First-principles data

Q: What does r²SCAN+rVV10 give for C₁₄H₈O₃ (space group C2/c, monoclinic)?
A: The electron DOS mass m_de is 2.5 m_e, the conduction-band effective DOS at 300 K is 1e+20 cm^-3, the ΔE to next CB is 0.37 eV, the effective mass of a hole (m*_h) is 7.0 m_e, the valence-band density-of-states effective mass is 8.8 m_e and the effective density of states in the valence band at 300 K is 6.6e+20 cm^-3.

Task: estimate the r2SCAN meta-GGA result for SrMg₃Sn₂ (space group C2/m, monoclinic).
Answer: Sr 4d partial density of states at the Fermi level per eV per Sr atom 0.24, Sn 5s partial density of states at the Fermi level per eV per Sn atom 0.013 and Sn 5p partial density of states at the Fermi level per eV per Sn atom 0.53